Calculated properties

According to PBEsol, the Ni2Al5(100) surface (space group No. 12) (8.9 Å film) has a work function φ of 4.05 eV.